Computed values

4H-silicon carbide, Cd atom occupying a Si lattice site, 4H phase, defect on the Si h site, charge state -2, without free-carrier scattering, orientationally averaged
functional: PBEsol (partly with r2SCAN force constants) + T-matrix and Boltzmann transport
remark: the same calculation in r2SCAN missed its lab check on dopants that give free carriers; the defect's scattering is probably a little low; from a small supercell, whose images affect the defect strongly
lattice thermal conductivity at 300 K (1e17 defects/cm³): 418 W/(m K)
lattice thermal conductivity at 300 K (1e18 defects/cm³): 382 W/(m K)
lattice thermal conductivity at 300 K (1e19 defects/cm³): 294 W/(m K)
lattice thermal conductivity at 300 K (1e20 defects/cm³): 152 W/(m K)